* Ag (Fm-3m), free-standing 4.98 nm thick (111) film, 21 atomic layers: DFT (r2SCAN) optimized spacing between layers 1 and 2, counted from the top surface 2.357 Å, optimized spacing between layers 2 and 3, counted from the top surface 2.350 Å, optimized spacing between layers 3 and 4, counted from the top surface 2.358 Å